DFT results

SbSe<sub>2</sub> (space group R-3m), nanosheet, 1 layer thick by r²SCAN+D3(BJ) -> ΔE<sub>f</sub> -0.1 eV/atom
AgBSe<sub>2</sub>, nanosheet by HISS -> electron affinity (EA) 3.6 eV
Sc<sub>5</sub>Ni<sub>4</sub>Zn (space group P4/mmm) by DFT-PBEsol -> calculated band gap E<sub>g</sub> 0.0 eV
MoCrC (space group P3m1), neutral Cr interstitial, 27-atom cell by hybrid DFT (HSE06) -> electronic DOS in a window of about ±0.4 eV centered on the Fermi energy 0.519 states/eV per atom
ZnCd<sub>5</sub>SnO<sub>8</sub> (space group Immm) by SevenNet-l3i5 (machine-learned potential) (remark: doubtful: the cell and its end members may not have kept one structure) -> mixing energy relative to Cd<sub>6</sub>SnO<sub>8</sub> and Zn<sub>6</sub>SnO<sub>8</sub> in the Fm-3m structure 16.41 meV/atom
Y<sub>4</sub>Rh<sub>3</sub>Pd (space group P4/mmm), point defect Ir<sub>Rh</sub> (site 3 of 3), substitution level 1/12 by DFT-PBEsol -> substitutional energy 0.0 eV
MoSeTe (space group P63mc), sheet, 2 layers by vdW-DF3-opt1 -> calculated band gap E<sub>g</sub> 0.7 eV
Pb<sub>2</sub>CdSnSe<sub>4</sub> (space group R3m), (11-20) face, 8.4 Å slab by DFT (LDA) -> electron affinity (EA) 4.0 eV
HgS (mercury sulfide) (space group Pmn2<sub>1</sub>), (1 0 0) face, 15.3 Å slab by DFT-PBEsol -> fraction of incident light absorbed by the unsupported film at 589 nm 4.336 %, fraction of incident light absorbed by the unsupported film at 193 nm 22.62 %
MoPd<sub>2</sub> (space group R-3m), (10-11) face, 11.9 Å slab by MACE-MPA-0 (machine-learned potential) -> E<sub>surf</sub> 1.6 J m-2
Cu<sub>2</sub>InSn (space group Pmc2<sub>1</sub>) by GAM (remark: doubtful: it relaxed to a cell whose proportions differ from the given one's by over 8%) -> V/N 19 Å³/atom
IrIn (space group C2/m) by PET-MAD-S 1.6 (machine-learned potential) -> ΔE<sub>f</sub> -0.1 eV/atom
Ta<sub>3</sub>WB<sub>4</sub> (space group Cm) by DFT (r2SCAN) -> mass density 14.52 g/cm³, mean NN distance 2.127 Å, lattice parameter along the a axis 6.504 Å, unit-cell parameter b 6.280 Å, c lattice constant 4.609 Å, conventional unit cell angle β 110.7 deg
Nb<sub>5</sub>Si<sub>4</sub> (space group P6<sub>3</sub>/mcm), point defect V<sub>Nb</sub><sup>×</sup> (7-fold site), in the niobium-rich limit, using a cell of 36 atoms by DFT (r2SCAN) -> formation energy E<sub>f</sub> 1.9 eV
1T-titanium diselenide, point defect Mn<sub>Ti</sub>, substitution level 1/9 by r²SCAN+rVV10 -> lattice parameter along the a axis 3.535 Å, c lattice constant 6.099 Å, average distance from the dopant site to its 6 nearest neighbors 2.499 Å, ΔV/V (per-atom volumes) -0.100 %
MgCo4Sn6 (space group I-42m), (001) surface, 14.0 Å film by N12 -> calculated band gap E<sub>g</sub> 0.0 eV